formula & symmetry & case & theory & remark & result & experiment \\
\hline
TaCo2 & Fd-3m, no. 227 & Re_Ta, 1 out of 8 & GGA-PBEsol & - & substitutional energy 0.59 eV & - \\
MgPb4S5 & C2/m, no. 12 & Al_Pb (site 1 of 2), 1 out of 12 & PET-OMAD-S (machine-learned potential) & - & substitutional energy -0.58 eV & - \\
Mg7CoGe6O21 & R-3, no. 148 & middle dopant pair & r²SCAN & - & d_min(Co–Co) 4.002 angstrom & - \\
Co2Sb2TeS & P21 & - & r²SCAN & doubtful: the average over energy may be far from the value at the Fermi level itself, and can even change the other way & DOS near EF (about ±0.4 eV) 0.252 states/eV per atom & - \\
(11-20) Ru6Pt surface & R-3m, no. 166 & film 5.4 angstroms in thickness & HSE & - & calculated E_gap 0.00 eV & - \\
Zr5C4N & Immm, no. 71 & - & GGA-PBEsol & - & DOS near EF (about ±0.2 eV) 0.178 states/eV per atom; isotropic shear modulus μ (Hill approximation) 180.8 GPa; Hill Young's modulus EH 434.7 GPa; Poisson's ratio (Hill) 0.203; longitudinal sound speed in the polycrystalline material 8.407 km/s; aggregate shear-wave velocity VS 5.135 km/s & - \\
(001) Cu3ZnAl2 surface & Imma, no. 74 & film 18.8 angstroms in thickness & HSE & - & calculated E_gap 0.00 eV & - \\
stibioclaudetite (SbAsO3) & - & Pb_Sb, 1 out of 8 & rVV10 & - & substitutional energy 1.37 eV & - \\
KFeFCl2 & P4/mmm, no. 123 & Ba_K, 1 out of 6 & GGA-PBEsol & doubtful & net magnetic moment of the simulation cell (spin only) 0.000 μB; maximum atom-resolved spin moment 3.217 μB & - \\
Ti3NbGe8 & C222, no. 21 & neutral Ge_Ti (site 1 of 2), 24-atom supercell, referenced to the pure elements & r²SCAN & - & formation energy E_f 4.45 eV & - \\
Ba4Ag3Cu & Pmm2, no. 25 & neutral v_Ba (next to 5 Ag and 2 Cu), 32-site supercell & vdW-DF2 & - & DOS near EF (about ±0.4 eV) 0.754 states/eV per atom & - \\
(001) GeSi4 surface & I41/amd, no. 141 & 13.7-Å-thick slab passivated with hydrogen & HSE & - & calculated E_gap 1.53 eV & Si0.8Ge0.2 (alloy, amorphous): optical gap 1.62 eV (film, hydrogenated (a-Si1-xGex:H), glow discharge) \\
RbUAuSe3 & Cmcm & (110) surface, 7.9 Å film & GGA-PBEsol & - & calculated E_gap 0.00 eV & - \\
AlZrTe & P4/nmm, no. 129 & - & r²SCAN & - & volume 23.0 A^3/atom & - \\
Hf6O & C2/m & P substituting for O, 1 in 4 & r²SCAN & - & substitutional energy 4.33 eV & - \\
SiGeBi6O14 & C2, no. 5 & - & SevenNet-l3i5 (machine-learned potential) & - & volume 13.8 A^3/atom & - \\